Calculated properties

PET-OMat-S (machine-learned potential) run on AlCuTe2 (I-42d, no. 122), uniaxial strain ε = -1.6% along [100] finished: volume = 27.9 Å³/atom